First-principles data

isolated neutral Lu–Ir diatomic system, lowest electronic state found, relative to the separate atoms by scalar-relativistic Hartree-Fock (remark: not checked against measurements; lacks spin-orbit coupling, which matters here) -> interatomic potential energy U(r) at r = 1.8 Å 3.747 eV, interatomic potential energy U(r) at r = 2 Å 0.830 eV
isolated neutral Sc–Ru diatomic system, lowest electronic state found, relative to the separate atoms by scalar-relativistic MP2 (remark: not checked against measurements; less sure, as one determinant describes the pair poorly; far from CCSD(T), as second order isn't enough) -> interatomic potential energy U(r) at r = 1.5 Å -0.179 eV, interatomic potential energy U(r) at r = 1.6 Å -3.429 eV, interatomic potential energy U(r) at r = 1.8 Å -4.908 eV
isolated neutral Ar–Os diatomic system, lowest electronic state found, relative to the separate atoms by scalar-relativistic r2SCAN (remark: not checked against measurements; lacks spin-orbit coupling, which matters here) -> interatomic potential energy U(r) at r = 2.8 Å 0.089 eV, interatomic potential energy U(r) at r = 3 Å 0.026 eV, interatomic potential energy U(r) at r = 3.25 Å -0.008 eV
isolated neutral Cl–Cu diatomic system, lowest electronic state found, relative to the separate atoms by scalar-relativistic LDA (remark: not checked against measurements) -> interatomic potential energy U(r) at r = 1.8 Å -4.050 eV
isolated neutral Sr–Au diatomic system, lowest electronic state found, relative to the separate atoms by scalar-relativistic LDA (remark: not checked against measurements) -> interatomic potential energy U(r) at r = 2.4 Å -2.764 eV
isolated neutral Ca–Pt diatomic system, lowest electronic state found, relative to the separate atoms by scalar-relativistic LDA (remark: not checked against measurements; lacks spin-orbit coupling, which matters here) -> interatomic potential energy U(r) at r = 1 Å 140.5 eV, interatomic potential energy U(r) at r = 1.1 Å 86.11 eV, interatomic potential energy U(r) at r = 1.2 Å 52.20 eV, interatomic potential energy U(r) at r = 1.3 Å 30.64 eV, interatomic potential energy U(r) at r = 1.4 Å 16.91 eV, interatomic potential energy U(r) at r = 1.5 Å 8.214 eV
isolated neutral Sc–Rb diatomic system, lowest electronic state found, relative to the separate atoms by scalar-relativistic MP2 (remark: not checked against measurements) -> interatomic potential energy U(r) at r = 0.9 Å 207.8 eV, interatomic potential energy U(r) at r = 1 Å 137.0 eV, interatomic potential energy U(r) at r = 1.1 Å 93.88 eV, interatomic potential energy U(r) at r = 1.2 Å 64.91 eV, interatomic potential energy U(r) at r = 1.3 Å 45.39 eV, interatomic potential energy U(r) at r = 1.4 Å 31.99 eV
isolated neutral Sn–Tl diatomic system, lowest electronic state found, relative to the separate atoms by scalar-relativistic MP2 (remark: not checked against measurements; lacks spin-orbit coupling, which matters here) -> interatomic potential energy U(r) at r = 2 Å 3.253 eV, interatomic potential energy U(r) at r = 2.2 Å 0.392 eV, interatomic potential energy U(r) at r = 2.4 Å -1.157 eV, interatomic potential energy U(r) at r = 2.6 Å -1.801 eV
an isolated pair of neutral K and Zn atoms, lowest electronic state found, relative to the separate atoms by scalar-relativistic LDA (remark: not checked against measurements) -> interatomic potential energy U(r) at r = 1.8 Å 4.960 eV, interatomic potential energy U(r) at r = 2 Å 2.918 eV, interatomic potential energy U(r) at r = 2.2 Å 1.657 eV, interatomic potential energy U(r) at r = 2.4 Å 0.842 eV, interatomic potential energy U(r) at r = 2.6 Å 0.347 eV, interatomic potential energy U(r) at r = 2.8 Å 0.058 eV
an isolated pair of neutral Be and Se atoms, lowest electronic state found, relative to the separate atoms by scalar-relativistic ωB97M-V (remark: not checked against measurements) -> interatomic potential energy U(r) at r = 1.4 Å 1.983 eV, interatomic potential energy U(r) at r = 1.5 Å -0.300 eV, interatomic potential energy U(r) at r = 1.6 Å -1.667 eV
isolated neutral Mn–Ni diatomic system, lowest electronic state found, relative to the separate atoms by scalar-relativistic Hartree-Fock (remark: not checked against measurements) -> interatomic potential energy U(r) at r = 0.25 Å 7582.8 eV, interatomic potential energy U(r) at r = 0.3 Å 4891.6 eV, interatomic potential energy U(r) at r = 0.35 Å 3331.6 eV, interatomic potential energy U(r) at r = 0.4 Å 2367.1 eV, interatomic potential energy U(r) at r = 0.45 Å 1637.7 eV, interatomic potential energy U(r) at r = 0.5 Å 1140.2 eV
isolated neutral As–Hg diatomic system, lowest electronic state found, relative to the separate atoms by scalar-relativistic r2SCAN (remark: not checked against measurements) -> interatomic potential energy U(r) at r = 0.8 Å 572.0 eV, interatomic potential energy U(r) at r = 0.9 Å 353.8 eV, interatomic potential energy U(r) at r = 1 Å 221.1 eV, interatomic potential energy U(r) at r = 1.1 Å 138.4 eV, interatomic potential energy U(r) at r = 1.2 Å 87.49 eV, interatomic potential energy U(r) at r = 1.3 Å 55.85 eV